Computed values

With r2SCAN meta-GGA, we obtain for Sc on Hf's site in HfZrO4 [Pc] (net spin 2 μB at charge +1 and 1 μB at charge 0) (remark: the same atoms are lower as another defect; one charge would lose its carrier to a band; the host itself traps this carrier about as well; this method missed its lab check) a (+/0) CTL above the VBM of -0.12 eV and a (+/0) CTL below the CBM of 4.59 eV.

Calculations on phosphorus replacing aluminum in aluminium nitride (μ_tot(q = +1) = 1 μB, μ_tot(q = 0) = 0 μB, q = 0 in a metastable atomic configuration) with DD-r²SCAN (remark: one charge is never the lowest (negative U)) yield a (+/0) CTL above the VBM of 4.04 eV and a (+/0) CTL below the CBM of 2.60 eV.

With G0W0 from r²SCAN + r²SCAN relaxation energies, we obtain for a carbon interstitial defect in rhombohedral lanthanum aluminium oxide (remark: r2SCAN misplaces the host's 4f levels; a lower state may be missing; an unsure finite-size correction; a charge may not be stable; the host's gap may be too narrow; not converged with the cell's size; not checked against measurements) a (4+/3+) CTL above the VBM of 2.82 eV.

Calculations on an extra Ag atom in amorphous La2Si2O7 (mean over cells' lowest sites) with HSE06 on r²SCAN geometries (remark: not checked against measurements; a learned potential made the glass) yield a (2+/+) CTL above the VBM of 0.99 eV and a (+/-) CTL above the VBM of 4.15 eV.

With r²SCAN with HSE06 band edges, we obtain for interstitial Ru in Al7BN8 [Cm] (an ordered alloy) (remark: a lower state may be missing; less sure for a partly filled d or f shell; a charge may not be stable; an unsure finite-size correction; the host's gap may be too narrow) a (4+/3+) CTL above the VBM of 0.07 eV and a (4+/3+) CTL below the CBM of 5.01 eV.

Calculations on bromine replacing oxygen in trigonal lithium metaniobate with HSE06 hybrid DFT (remark: a lower state may be missing; the host's gap is unsure; this method missed its lab check) yield a (5+/+) CTL above the VBM of 1.75 eV and a (5+/+) CTL below the CBM of 3.38 eV.

Calculations on Bi on Al's site in alpha-Al2O3 [R-3c] (net spin 0 μB at charge 0 and 1 μB at charge -1) with HSE06 hybrid DFT yield a (0/-) CTL above the VBM of 7.04 eV and a (0/-) CTL below the CBM of 1.07 eV.

With DD-r²SCAN, we obtain for P on Si's site next to a vacancy of N in beta-Si3N4 [P63/m] (on the N site with 3 Si neighbours at a mean 1.74 Å, net spin 0 μB at charge +2 and 1 μB at charge +1) (remark: one charge is never the lowest (negative U)) a (2+/+) CTL above the VBM of 2.50 eV and a (2+/+) CTL below the CBM of 4.45 eV.

With HSE06 hybrid DFT, we obtain for aluminum replacing silicon neighboring a silicon-on-hafnium antisite in zircon-type hafnium(IV) silicate (most stable configuration of each charge state) (remark: the pair may not be bound; not checked against measurements) a (2-/3-) CTL above the VBM of 5.88 eV, a pressure coefficient of the (-2/-3) charge transition level with respect to the valence band edge of 52 meV/GPa and a pressure derivative of the (-2/-3) level depth below the conduction-band minimum of -27 meV/GPa.

With DD-RSH-CAM, we obtain for potassium replacing yttrium in monoclinic YAl3N4 [Cm] (chemically ordered alloy) a (+/0) CTL above the VBM of 1.63 eV, a (+/0) CTL below the CBM of 2.63 eV, a (0/-) CTL above the VBM of 1.96 eV, a (0/-) CTL below the CBM of 2.30 eV, a (-/2-) CTL above the VBM of 2.42 eV and a (-/2-) CTL below the CBM of 1.84 eV.

With HSE06 hybrid DFT, we obtain for iridium replacing barium in tetragonal perovskite barium metatitanate (remark: the perfect host is probably unstable at 0 K; spin-orbit coupling matters here, and is left out; less sure for a partly filled d or f shell; the host's gap is unsure) a (4+/3+) CTL above the VBM of 0.71 eV, a (4+/3+) CTL below the CBM of 2.63 eV, a (+/0) CTL above the VBM of 2.10 eV, a (+/0) CTL below the CBM of 1.25 eV, a (0/-) CTL above the VBM of 2.52 eV and a (0/-) CTL below the CBM of 0.83 eV.

With DD-RSH-CAM, we obtain for Ca on Zn's site in zinc-blende ZnS [F-43m] (remark: a charge may not be stable) a (2+/0) CTL above the VBM of 0.14 eV and a (2+/0) CTL below the CBM of 3.95 eV.

Calculations on silicon replacing zinc in cubic MgZn3Se4 [P-43m] (chemically ordered alloy) with HSE06 hybrid DFT (remark: the host's gap may be too narrow) yield a (2+/0) CTL above the VBM of 1.86 eV and a (2+/0) CTL below the CBM of 0.78 eV.

Calculations on tellurium replacing phosphorus in tetragonal InAlP2 [P-4m2] with r²SCAN with HSE06 band edges + a hydrogenic model with r²SCAN's band mass (remark: this method missed its lab check) yield a (+/0) CTL above the VBM of 2.22 eV and a (+/0) CTL below the CBM of 0.05 eV.

Calculations on scandium replacing silicon neighboring a native carbon interstitial in 4H-carborundum (Si k-site, spin moment 1 μB at q = 0, 0 μB at q = -1, not the ground-state structure at q = -1 but a metastable one) with HISS (remark: this method missed its lab check) yield a (0/-) CTL above the VBM of 2.36 eV and a (0/-) CTL below the CBM of 1.32 eV.

Calculations on substitutional carbon neighboring a nitrogen interstitial defect in elemental silicon (total magnetic moment 0 μB for q = +1 and 1 μB for q = 0) with DD-r²SCAN yield a (+/0) CTL above the VBM of 0.36 eV and a (+/0) CTL below the CBM of 0.79 eV.